First-principles data

Task: estimate the rev-vdW-DF2 result for the reaction Ta(NH2)Cl5* → Ta(HCl)(NH)Cl4* on N-terminated ε-TaN(10-11) (remark: this method missed its lab check; the barrier may be too low, as DFT didn't follow the whole path).
Answer: activation energy from the adsorbed reactant 1.86 eV

Q: What does transition-state theory on optB88-vdW//r²SCAN+rVV10 give for the reaction HfCp(NMe2)3 → C11H22HfN3* + H* (by C-H scission; HfCp(NMe2)3 = (cyclopentadienyl)tris(dimethylamido)hafnium) at a full inhibitor layer of 1,2,4-triazole (bound by triazole → C2H2N3* + ½ H2; 5.4 per nm²), less one molecule per cell, on Cu(111) (clean surface) (1.48 nm² cell, gas at 10 Pa) (remark: not checked against measurements; assumes that the H is carried off; the inhibitors move aside, over an unknown barrier; with estimated vibrations)?
A: The log10 of the net rate per site in s⁻¹ at 150 °C, for this reaction in the absence of competing ones is 3.8, the log10 of the net rate per site in s⁻¹ at 250 °C, for this reaction in the absence of competing ones is 4.0 and the log10 of the net rate per site in s⁻¹ at 350 °C, for this reaction in the absence of competing ones is 3.5.

Task: estimate the RPBE on rescaled r²SCAN geometries result for cleavage along a (111) plane doped with Mo at Al sites in aluminium in Fm-3m, cubic (3.63 Mo per nm² or 1 per 4 primitive cells of the plane, neutral cell, cut between atomic planes 2.30 Å apart) (remark: the same calculation in r2SCAN missed its lab check).
Answer: segregation energy per Mo atom from the bulk to the relaxed fracture surface (negative for an embrittler) 0.48 eV and relaxed (W_sep − W_sep,pure)/W_sep,pure 17.8 %

Q: What does HSE06 give for P_O in α-quartz silicon(IV) oxide in P3₂21, trigonal (charge +1, spin 1, about C1 symmetry, nucleus: O with 2 Si at 1.60 to 1.63 Å, 3.02 Å from the atom with the most spin) (remark: the ground state is unsure)?
A: The isotropic ¹⁷O HFCC is -10.9 MHz, the A_dip(¹⁷O) (A∥ = A_iso + 2A_dip) is -2.84 MHz, the oxygen-17 quadrupole coupling constant (QCC) is -4.89 MHz, the η_Q is 0.23, the net unpaired spin inside the atomic Voronoi polyhedron is 0.039 electrons and the s-projected spin magnetization within the atom's PAW sphere is 0.003 electrons.

Q: What does RPBE give for atomic N adsorbed on W(110), with half a layer of O in threefold hollows (2×1) (coverage 0.88 per nm²) (remark: a bond of the surface opens)?
A: The minimum N-W distance between adsorbate N and surface W is 1.97 Å.

Task: estimate the rev-vdW-DF2 result for the band of the Hf-O stretch of OH bonded to Hf (one mode per cell) at the reacting site before the step (O)2HfCl2* + H2O → (O)2HfCl(OH)* + HCl (earlier: HfCl4 binds at O-H and loses Cl as HCl, then the grafted group loses Cl as HCl to another O-H) on hydroxylated m-HfO₂(-111) with 2.3 terminal and 2.3 bridging OH groups per nm² (1.3 nm² cell).
Answer: mean bond distance of the stretching bonds 2.002 Å

Task: estimate the PBEsol result for Ga,Nb-codoped polar orthorhombic ZrO₂ (Pca2₁) with 6.25% Ga and 6.25% Nb on the cation sites (stress-free, one quasi-random Zr28Ga2Nb2O64 cell) (remark: not checked against measurements).
Answer: unit-cell parameter a 5.260 Å, unit-cell parameter b 5.023 Å and lattice constant c 5.053 Å

Q: What does r²SCAN give for an O atom (bonded to 2 In and 2 Ga; 3.15 Å from the defect) at an O vacancy holding two H (charge +2; as one H on metal and a hydroxyl; the missing O was bonded to 2 Ga and 1 Zn; nearest metals Ga at 1.9 Å, Ga at 1.9 Å, Zn at 2.6 Å, In at 3.6 Å and Ga at 3.8 Å) in low-density amorphous InGaZnO₄ (5.24 g/cm³) (remark: not checked against measurements; a learned potential made the glass; without the cell's charged background, about 0.2 eV higher per unit of positive charge; with the core hole its sign may differ)?
A: The initial-state O 1s core-level binding energy shift relative to the O average in the defect-free film is 0.42 eV and the O 1s binding energy shift in the initial-state approximation, relative to the same atom without the defect is -0.20 eV.

Q: What does ωB97M-V/SMD//B3LYP-D4 with no outer waters and a literature proton hydration energy give for the aqueous half-reaction [Au(OH)(H2O)3]²⁺ + 2 e⁻ ⇌ [Au(OH)(H2O)] + 2 H2O (remark: this method missed its lab check; the method's mean absolute error on like measurements is 0.49 V)?
A: The standard-state reduction potential referenced to SHE is 1.81 V.

Task: estimate the CCSD(T)//ωB97X-D3(BJ) result for the MoOCl + Br⁻ channel of DEA to gaseous MoOClBr (remark: not checked against measurements; some of this molecule's thresholds have a large triples correction).
Answer: reaction threshold energy from thermochemistry at 0 K 0.48 eV

Q: What does rev-vdW-DF2 give for C₂H₂ adspecies on the Si termination of C54 TiSi₂(111)?
A: The nearest surface Si distance from adsorbate C is 1.85 Å, the nearest surface Ti distance from adsorbate C is 2.42 Å, the C-H bond length of the adsorbed species is 1.10 Å and the length of the C–C bond in the adsorbed state is 1.39 Å.

Task: estimate the rev-vdW-DF2 result for O diffusion along the coincidence interface of Rh(111) with two sheets of graphene (matched at 13:16 surface cells, rotated by 13.9°, graphene strained by -1.6% and -1.6%) (remark: the same calculation in r2SCAN missed its lab check; an idealized interface).
Answer: O interstitial migration barrier along [-101] 0.73 eV and O interstitial migration barrier along [1-21] 0.73 eV